Computed values

compound & space group & case & theory & remark & density of states within about 0.4 eV of the Fermi level [states/eV per atom] & energy relative to the unstrained cell [meV/atom] \\
\hline
Bi2Se & No. 164 & +3% biaxial strain in the (10-10) plane, other dimensions held & DFT-r2SCAN & doubtful & 0.461 & 12.49 \\